First-principles data

Sc2CF2 in P-3m1, sheet, 1 layer by HSE06+D3 => calculated band-gap energy 1.93 eV
TiRhCo2 in P4/mmm, no. 123, Au substituting for Rh, 1 in 8 by r²SCAN+rVV10 (remark: doubtful: a missing or small moment may come from starting with too little spin, or none) => substitution energy E_sub 0.53 eV
NiAl8 in I4/mmm, no. 139, neutral Ni-on-Al antisite defect (next to 11 Al and 1 Ni), 27-atom cell, Ni-rich by r2SCAN meta-GGA => formation energy -0.91 eV
CaZnPH in P63mc, neutral H vacancy, 32-atom cell by r2SCAN meta-GGA => total spin magnetic moment of the cell 1 μB, largest local spin magnetic moment μ_spin 0.102 μB